Calculated properties

Calculations on Mn3AsN (P-4m2, No. 115) with r2SCAN yield a net magnetic moment μ of 0.00 μB per atom. Calculations on chalcopyrite AlAgS2 with HSE06 yield a net magnetic moment μ of 0.00 μB per atom. Calculations on Nb16Ca12Ba3RbO48 (Pm, No. 6) with r2SCAN yield a volume of 12.7 A^3/atom. Calculations on Ti6CoN4 (Cmcm, No. 63) with r2SCAN (remark: the magnetic order is undecided) yield a maximum on-site magnetic moment of 0.71 Bohr magnetons, a magnetisation μ_0M of 0.05 T, a spin polarization ratio at the Fermi energy (absolute value) of 5 % and an E(lowest non-FM order) − E(FM) of 0.0 meV per magnetic atom. With PBEsol, with HSE06's band energies, we obtain for ZnBe3Te4 (I-42m) (carriers: holes) a full-matrix-element hole mobility along the axis where it is largest of 290 cm²/(V s), a μ_h ⊥ c (tetragonal, trigonal or hexagonal) of 290 cm²/(V s), a μ_p ∥ c (uniaxial crystal) of 270 cm²/(V s), a hole weighted mobility μ_w (mobility × DOS mass^(3/2)) of 91 cm²/(V s), a hole transport relaxation time τ_h of 73 fs and an abs(S) at n_h = 10¹⁸ cm⁻³ (same model) of 380 μV K⁻¹. With r²SCAN+U, we obtain for Ni6Mg4Ge2AsO16 (R-3m, No. 166) a ρ of 5.28 g/cm^3, an energy above the lowest-energy combination of other phases of 76 meV per atom and a density of states at the Fermi level of 0.19 per eV per atom. With HSE06, we obtain for SnBi2AgTlSe3S2 (R3m, No. 160) a theoretical VBM–CBM gap of 0.39 eV. Calculations on the (001) surface of Na2LiBe2F7 (P-421m) with r2SCAN yield an E_surf of 0.45 J/m^2. With r2SCAN, we obtain for MoNbN2 (P-6m2, No. 187) a shear modulus of elasticity of 197 GPa and a Young's modulus E of 497 GPa. With Boltzmann equation in r²SCAN+U, we obtain for NiCuO2 (C2/m, No. 12) (temperature: 300) a r2SCAN+U BTE mode-averaged phonon linewidth normalized by frequency at 300 K of 1.36 % and a coherence fraction κ_C/κ_L at 300 K (r2SCAN+U, BTE) of 0.67 %. Calculations on Y5Ga2Pb13 (P4/mmm) with r2SCAN yield a highest Γ-point phonon frequency without LO–TO splitting of 157 cm⁻¹, a lowest optic-mode frequency ω_opt,min of 18 cm⁻¹ and a frequency ω for in-phase motion of yttrium and its periodic copies of 103 cm⁻¹. Calculations on Co5Hf (F-43m, No. 216) with r2SCAN yield a ΔH_f of -0.13 eV per atom.